Simulation summary

We ran evGW0@r2SCAN on Cl2 Hg1 S1 Sb2 Se1 [Cm] ((100)-plane biaxial strain: +2%, cell clamped out of plane) and found that its calculated minimum vertical band gap is 2.542 eV.
We ran DFT (PBEsol) on Co2 Cu2 O6 Te1 [C2/m] and found that its volume is 12.6 Å³ per atom.
When an ultrathin sheet of S4 Se2 Sn3 is calculated with DFT (r2SCAN), the electron affinity χ is 5.15 eV.
When BaSrSnO4 [Cmc21] is calculated with SevenNet-0 (machine-learned potential), the volume is 16.3 Å³ per atom.